AsSe2 (C2) was studied in HSE06+D3, where its computed minimum vertical band gap equals 2.164 eV.

ordered Hg0.75Zn0.25S0.5Se0.5 (P3m1) was studied in DFT (LDA), where its mean atomic volume equals 24.8 Å^3/atom.

Within DFT-HSE06, Hf2FePtSb2 (I-42d) ((001) plane strained biaxially by +2.4%, remaining dimensions unchanged) is found to have a computed minimum vertical band gap of 1.553 eV, a direction-averaged hole mass mh (harmonic mean) of 0.344 m_e and an average in-plane stress (σxx + σyy)/2 (tensile > 0) of 7.910 GPa.

ordered Ga0.5Al1.5BN3 (P3m1) (external pressure of 2.5 GPa) was studied in DFT-r2SCAN, where its lattice parameter along the a axis equals 2.947 Å, its lattice parameter c equals 14.40 Å, its volumetric mass density equals 3.930 g/cc, its average nearest-neighbor distance equals 1.720 Å, its minimum first-shell distance around N equals 1.510 Å and its longest N bond length in the first coordination shell equals 1.938 Å.

Cu4In3 (I4/mmm) was studied in SOGGA11 (remark: doubtful), where its DOS near EF (about ±0.2 eV) equals 0.349 states/eV per atom.

Within DFT-PBEsol, Ir3PdNi4 (Pmm2) is found to have a DOS near EF (about ±0.2 eV) of 1.494 states/eV per atom.

NaCaInF6 (P3) was studied in DFT-HSE06, where its mean atomic volume equals 11.8 Å^3/atom.

MoAgCl6 (R-3) (uniaxial [1-100] strain of +2%) was studied in PBEsol+DMFT, where its largest lasting magnetic moment of any d shell in the paramagnetic regime equals 0.945 μ_B, its max. d-shell μ_inst equals 1.880 μ_B and its mass enhancement m*/m equals 1.654.